Simulation summary

When substitutional Bi on the Y site (3-fold site) in Y3InN2 (space group P6_3/mmc, hexagonal) (site fraction 1/18) is calculated with PBEsol, the substitution energy is 2.52 eV.
We ran HSE06 on the (001) surface of ScNi4As2 (space group P42/mnm) (5.6 Å film) and found that its work function is 4.42 eV.
When a 2D slab of CdSnSeTe (space group R3m, rhombohedral) (3-layer slab) is calculated with vdW-DF-C09, the density of states within about 0.2 eV of the Fermi level is 0.131 states/eV per atom.
We ran r2SCAN+rVV10 on a (110) slab of Cr4Rh4Ni5 (space group I4/m, tetragonal) (6.5 Å thick layer) and found that its net magnetic moment is 0.94 μB per atom.